Computed values

PBEsol+D3(BJ) gives Cd4Zn3S5Te2 (R3m) (remark: doubtful: it includes the strain energy of another functional's geometry) a formation energy per atom of -0.5 eV per atom.

DFT (r2SCAN) predicts that Ca3GeS4 (Pmm2) has a formation energy per atom of -1.9 eV per atom.

DFT (r2SCAN) predicts that the strontium lead tin oxide Sr2PbSnO (P4/mmm, tetragonal) has a formation energy per atom of -1.3 eV per atom.

PET-OMat-S (machine-learned potential) gives intermetallic MnFePt2 (I-4m2, tetragonal) a formation energy per atom of -0.2 eV per atom.

optB88-vdW predicts that the magnesium nickel sulfide MgNi3S4 (P-43m, cubic) has a formation energy per atom of -0.5 eV per atom.

TM predicts that the niobium nickel germanide NbNiGe (F-43m, cubic) has a formation energy per atom of -0.3 eV per atom.

DFT-PBEsol gives intermetallic Pt3Sn4 (C2/m, monoclinic) a formation energy per atom of -0.5 eV per atom.

PET-MAD-S 1.6 (machine-learned potential) predicts that AgBa2TlI6 (R3) has a formation energy per atom of -1.6 eV per atom.